Simulation summary

Sn2ZrPtS4Se4, sheet / PBEsol (remark: doubtful: the cell and its end members may not have kept one structure) / mixing enthalpy ΔH_mix with respect to SnPtS2Se2 and SnZrS2Se2 in the same 2D structure 34.49 meV atom⁻¹